{"compound": "AlPGeS", "space_group": "P3m1, trigonal", "method": "r²SCAN+rVV10", "electron effective mass [m_e]": 0.49}